## Ta + Bi system (two neutral atoms in free space), lowest state found, E(AB) − E(A) − E(B)
scalar-relativistic Hartree-Fock results
remark: not checked against measurements
pair interaction energy at an interatomic distance of 1 Å: 359.0 eV
pair interaction energy at an interatomic distance of 1.1 Å: 233.9 eV